First-principles data

Within r2SCAN, Pa2ReC2 [I4/mmm] is found to have a density of 13.76 g/cm³, an energy above competing phases of 73 meV/atom, a cohesive energy of 7.49 eV/atom and a states at Fermi level of 0.90 per eV per atom.
La2Si3O9 [P63/m] was studied in r2SCAN0, where its calculated band gap equals 7.19 eV.
Within HSE06, Ag3SbS4 [Pmn21] is found to have a calculated least direct gap of 1.33 eV, a density of 4.83 g/cm³ and an energy above competing phases of -9 meV/atom.
Within r2SCAN, Fe4CoNi [P3m1] is found to have a net moment of 2.37 μB/atom.
SrLaYSe4 [I212121] was studied in Meep, on r2SCAN with the gap of HSE06, where its wire-grid extinction ratio at 248 nm equals 44.9 dB and its wire-grid transmittance at 248 nm equals 40 %.
Within HSE06 with spin-orbit coupling where it matters, over all directions, NaSbSe2 [P3112] (carriers: both) is found to have a mean electron mass of 0.36 m_e.
Nb3Tc4Ga2 [I4/mmm] was studied in PBEsol, where its calculated band gap equals 0.00 eV.
Ca2MgSiTe [P4/nmm] was studied in HSE06, where its volume equals 27.1 Å³/atom.
Na2BiSbSe4 [C2] was studied in r2SCAN, where its energy of formation equals -0.79 eV/atom.
Zn2SnGeP4 [I-4] was studied in HSE06+D3, where its calculated band gap equals 1.97 eV.
HfPdAu [I4mm] was studied in G0W0@r2SCAN, where its lifetime of electrons at 2 eV by G0W0 equals 10.3 fs, its inelastic mean free path of electrons at 2 eV by G0W0 equals 3.5 nm, its inelastic mean free path of electrons at 5 eV by G0W0 equals 0.8 nm, its lifetime of holes at 2 eV by G0W0 equals 12.8 fs and its inelastic mean free path of holes at 2 eV by G0W0 equals 3.1 nm.
Within phonons alone in r2SCAN, at 300 K, Na3CaAg8 [R3m] is found to have a mean free path of electrons at 300 K of 18.0 nm.